{"formula": "BN", "sg": "F-43m", "case": "As on B's site, charge +1, 1 unpaired electron", "xc": "HSE06 (partly with r2SCAN force constants) + T-matrix", "remark": "not checked against measurements; the defect's scattering is probably a little low; a charged defect's resonance can depend on the cell's size; leaves out scattering by the defect's spin or reorientation; from a small supercell, whose images affect the defect strongly", "lowest phonon resonance frequency (sharp or broad resonance) in the scattering phase shifts [THz]": 7.9}
{"formula": "ZrN(100)-supported Ta_6 cluster (bare support)", "case": "unreacted adsorbed state", "xc": "r2SCAN+rVV10", "remark": "this method missed its lab check; a larger cell may hold a lower, longer shape; the program warned about an electronic state", "ΔE(upright or heaped − flat-lying) [eV]": 1.04}
{"formula": "gas-phase conversion of WHCl4 to WH2Cl3 via protonolysis by H2 with release of HCl", "xc": "transition-state theory with Eckart tunneling on PBE0-D3(BJ)//ωB97X-D3(BJ) (ωB97X-V for some structures)", "remark": "the same calculation in ωB97M-V missed its lab check on rates; strong spin-orbit coupling is left out", "log₁₀ of the rate coefficient in cm³ molecule⁻¹ s⁻¹ at 100 °C in the high-pressure limit": -23.4, "log₁₀ of the rate coefficient in cm³ molecule⁻¹ s⁻¹ at 200 °C in the high-pressure limit": -21.0, "log₁₀ of the rate coefficient in cm³ molecule⁻¹ s⁻¹ at 300 °C in the high-pressure limit": -19.4, "log₁₀ of the rate coefficient in cm³ molecule⁻¹ s⁻¹ at 400 °C in the high-pressure limit": -18.3}
{"formula": "amorphous indium gallium zinc oxide with an atomic ratio of In:Ga:Zn = 1:4:1", "case": "Ga atom (bonded to 5 O at 1.81 to 2.07 Å), pristine structure from quench run 7", "xc": "HSE06 on r2SCAN geometries", "remark": "such values missed their lab check; a learned potential made the glass", "C_Q(⁷¹Ga) [MHz]": -24.9}
{"formula": "3-layer stack of α-In2Se3-type Ga2Se3 (fourfold side down) in AbBcA BaAcB AbBcA stacking", "case": "site order: bottom to top, uppercase = anion", "xc": "LDA", "remark": "not checked against measurements; rough, as the gap is nearly or fully closed; a negative gap means that bands overlap", "theoretical VBM–CBM gap [eV]": -0.03}
{"formula": "bare W(110) surface", "case": "band of the antisymmetric Mo-C stretch of C bonded to Mo and O (mixed with the skeletal bend at C bonded to Mo and O; 2 modes per cell) at the reacting site after the step Mo(CO)6 → Mo(CO)5* + CO*, cell area 1.1 nm²", "xc": "r2SCAN+rVV10", "remark": "not checked against measurements; the product may have lower forms", "IIR per cell (E ⊥ surface) [km/mol]": 1.3}
{"formula": "the reaction Co(CO)4* → Co(CO)3* + CO* on Al/Co-terminated CoAl(110) precovered with 4.4 H per nm²", "case": "0.91 nm² cell", "xc": "harmonic transition-state theory on optB88-vdW//rev-vdW-DF2", "remark": "the same calculation in rev-vdW-DF2 missed its lab check on clean surfaces' barriers; may be too fast, as any rise to the separated fragments isn't counted", "log10 of the reactive uptake coefficient at 300 °C, excluding site blocking by the layer": 0.0}
{"formula": "pristine (001) facet of C54-type TiSi2", "case": "Cl atom (in Cl4Ta; bonded to Ta, and to Ti of the surface; Cl-Ta 2.53 Å, Cl-surface Ti 2.90 Å) of reacted TaCl5 (split into Cl4Ta (on Si and Ti) and Cl (on Ti)), surface coverage 0.64 nm⁻²", "xc": "r2SCAN ΔSCF on r2SCAN+rVV10 geometries", "remark": "not checked against measurements; the thin slab distorts; the surface is metastable, as it has a lower form; other products may be lower", "ΔEB(Cl 2p3/2) + Φ(adsorbate-free surface), relative to the average over 5 Cl bonded to Ta in gaseous TaCl5 [eV]": -3.38, "initial-state part of the Cl 2p3/2 shift (relative to Cl bonded to Ta in gaseous TaCl5, a mean over 5 such atoms, after adding the adsorbate-free surface's work function) [eV]": -1.17, "final-state (screening) part of the Cl 2p3/2 shift (relative to Cl bonded to Ta in gaseous TaCl5, a mean over 5 such atoms, after adding the adsorbate-free surface's work function) [eV]": -2.21}
{"formula": "Ir(111) surface with a quarter monolayer of fcc-hollow O ((2×2) ordered) after taking up 11.8 F per nm²", "case": "1.02 nm² surface cell", "xc": "r2SCAN+rVV10", "remark": "a rebuilt layer, which a real surface needn't reach; r2SCAN+rVV10's magnetism here may be an artefact", "Bader charge before modification (mean), lifted surface Ir bonded to 3 added F [e]": 0.23, "mean q_Bader(Ir) after modification, lifted surface Ir bonded to 3 added F atoms [e]": 2.31, "avg. Ir–O backbond length, pre-modification (only bonds left intact, raised surface Ir with 3 added F attached) [Å]": 2.026, "average length of the intact Ir–O back bonds after surface modification (lifted surface Ir bonded to 3 added F) [Å]": 1.951}
{"formula": "Si(111) with a monolayer of H (one on each outermost Si atom)", "case": "etch step (*Si)3SiBr + HCl(g) → (*Si)2SiBrCl + *SiH (HCl breaking the Si-Si back bond), 1.15 nm² surface cell", "xc": "transition-state theory on rev-vdW-DF2//r2SCAN+rVV10", "remark": "r2SCAN+rVV10 missed its lab check on barriers; a higher saddle may lie on the way; a lower path may exist; other bonds change too", "log10 of the forward rate per vacant site (s⁻¹) from the gas at a reactant partial pressure of 1 Torr and 25 °C": -26.7, "log10 of the forward rate per vacant site (s⁻¹) from the gas at a reactant partial pressure of 1 Torr and 250 °C": -14.1, "log10 of the forward rate per vacant site (s⁻¹) from the gas at a reactant partial pressure of 1 Torr and 600 °C": -7.2, "log10 of the rate constant in s⁻¹ for reaction from the adsorbed state at 25 °C": -20.6, "log10 of the rate constant in s⁻¹ for reaction from the adsorbed state at 250 °C": -6.8}
{"formula": "amorphous SiO2 of ordinary density, built by bond switching", "case": "reaction Si-O + H2 → Si-H + H-O of one molecule with one Si-O bond, at one 1.61 Å bond picked as typical, with the attacked Si bonded to 4 O, and the leaving O to 2 Si at an angle of 146° to the bond", "xc": "PBE0-D3(BJ) on r2SCAN+rVV10 geometries", "remark": "the same calculation in r2SCAN+rVV10 missed its lab check on reaction energies; the glass is a bond-switching model", "reaction energy ΔE referenced to the isolated molecule and the bare glass, negative if favorable [eV]": 1.43}
{"formula": "α-Al2O3 (0001) (hydroxylated, bridging OH: 15.3 nm⁻²)", "case": "C atom (bonded to 2 H, O and C; one of 5 alike) of intact adsorbed Ta(OEt)5, surface coverage 0.73 nm⁻²", "xc": "PBEsol ΔSCF on r2SCAN+rVV10 geometries", "remark": "not checked against measurements", "core-level C 1s binding-energy shift (relative to C bonded to 2 H, O and C in gaseous Ta(OEt)5) [eV]": -0.99}
{"formula": "V_O + H near the Al2O3/Ge(001) interface", "case": "a-Al2O3 region, 0.4 Å from interface 1 (top face of Ge(001) facing Al2O3)", "xc": "HISS", "remark": "one site in one model; includes a wider rearrangement of the stack; its rebonding leaves an atom further out short of a bond; not checked against measurements", "Eb(H) at constant q = 0 (vs. free H atom, Eb > 0 means bound) [eV]": 2.46, "BE relative to gas-phase atomic H (EC − EF = 0 in Ge, positive = favorable binding) [eV]": 3.14}
{"formula": "ZrC", "sg": "Fm-3m", "case": "Sn migration by the vacancy mechanism, on C's site, paired with a vacancy of C, rich limits set by the pure elements or spontaneous vacancies, ignoring other compounds", "xc": "RPBE on r2SCAN geometries", "remark": "the same calculation in r2SCAN missed its lab check; diffusion in real samples may be far faster", "Ea for diffusion, equilibrium cv, Zr-rich [eV]": 2.71, "Ea for diffusion, equilibrium cv, C-rich [eV]": 3.59}
{"formula": "dissociation of adsorbed SiH2I2 into SiHI2* and H* on Si-terminated CoSi2(111) bearing 1.8 PF3 per nm²", "case": "surface cell area 1.12 nm²", "xc": "rev-vdW-DF2", "remark": "not checked against measurements", "reaction energy with each species adsorbed separately [eV]": -0.99}
{"formula": "cubic Cu", "sg": "Fm-3m", "case": "F randomly substituted for Cu, defect-to-lattice-site ratio 2.9:100", "xc": "PBEsol", "remark": "many defects may have changed form on relaxing", "typical F–F nearest-neighbor distance [Å]": 3.99, "typical shortest F–Cu distance for each F atom [Å]": 2.24, "typical Cu–Cu nearest-neighbor distance [Å]": 2.50}